{"compound": "monoclinic HfO2", "space_group": "P21/c", "system": "Mo on Hf's site, charge +1, spin 1/2, about C1 symmetry, nucleus: Hf with 7 O at 2.04 to 2.23 Å, 3.41 Å from the atom with the most spin", "method": "HSE", "N↑ − N↓ in the atom's Voronoi cell [electrons]": 0.005, "atomic s spin population ρs (PAW sphere) [electrons]": 0.001, "p contribution to the site's PAW-sphere spin magnetisation [electrons]": 0.001, "integrated d spin density inside the atomic PAW sphere [electrons]": 0.004}
{"compound": "the transition state for diffusion of F into the Ru(0001) surface", "system": "1.7 F atoms/nm², between its most stable site on the surface and that 2.15 to 4.3 Å deep", "method": "rev-vdW-DF2", "frequency ν of the softer of the two F vibrations perpendicular to the diffusion path, host held fixed [1/cm]": 677, "frequency ν of the stiffer of the two F vibrations perpendicular to the diffusion path, host held fixed [1/cm]": 679}
{"compound": "V_O–H complex with a single H in a-InGaZnO4 (quenched at 3 K/ps)", "system": "EF = E_CBM, μ referenced to ½O2 and ½H2", "method": "DD-PBE0", "remark": "a learned potential made the glass; not checked against measurements; some of its traps are shallow in r2SCAN, and may ionise in a larger cell", "σ of the defect formation energy E^f over all sampled sites for q = -1 [eV]": 0.49}
{"compound": "α-cristobalite SiO2(101) surface with 4.9 single silanol groups per nm²", "system": "C atom (in C3H7AlO; bonded to H, O and 2 C) of the adsorbed product of the step O-AlMe(OiPr)* + H → O-Al(OiPr)* + CH4 (earlier: AlMe2(OiPr) monomer binds at O-H and loses Me as CH4), adsorbed at an areal density of 0.61/nm²", "method": "PBEsol ΔSCF on r²SCAN+rVV10 geometries", "remark": "not checked against measurements; the product may have lower forms", "C 1s core-level shift (CLS) referenced to the C atom with H, O and 2 C neighbors in gas-phase Al(CH3)2(OiPr) [eV]": -0.16}
{"compound": "reaction Mo(N(CH3)2)3* → Mo(N(CH3)2)2* + N(CH3)2* on Mo(110)", "method": "harmonic transition-state theory on r²SCAN+rVV10//rev-vdW-DF2", "remark": "the same calculation in rev-vdW-DF2 missed its lab check on barriers", "200 °C forward rate constant, log10(k/s⁻¹)": 7.3, "300 °C forward rate constant, log10(k/s⁻¹)": 8.3, "400 °C forward rate constant, log10(k/s⁻¹)": 9.0, "log10(k_rev/s⁻¹) at 300 °C, per site at unit coverages": 0.5}